[GFN1-xTB (tight binding)] Pd7W [I4/mmm], at 6 GPa: average volume per atom = 15.2 Å³ per atom
[WC] Co5NiPd2 [R3m]: magnetization M = 1.22 μB/atom